Calculated properties

## Sr3Hf4Zn10 (space group P-6m2, hexagonal)
r2SCAN+rVV10 results
remark: the magnetic order is undecided
largest atomic moment: 0.05 μB
magnetisation: 0.02 T
size of the spin polarisation at Fermi level: 8 %

## LiPt4Cu7 (space group P2/m)
r²SCAN results
bulk modulus: 177 GPa

## HfTa3Ir4Ge4H (space group Cm, monoclinic), non-spin-polarized
r²SCAN results
formation energy: -0.7 eV per atom

## Mo3B (space group Cmcm, orthorhombic)
r²SCAN results
bulk modulus: 287 GPa

## Sc8Cu7 (space group Pm-3m), no spin
r2SCAN+rVV10 results
density: 5.05 g/cm³
cohesive energy: 4.35 eV/atom
states at Fermi level: 0.751 per eV per atom

## AgCd11Zn4Te15F (space group Cm, monoclinic), (001) facet
r²SCAN results
surface energy: 0.3 J/m²

## BaLa2MgSe5 (space group I4/mcm, tetragonal)
HSE06 results
formation energy: -2.1 eV per atom

## Ta4HgBi2 (space group I4/mmm, tetragonal), (001) facet
r²SCAN results
surface energy: 0.1 J/m²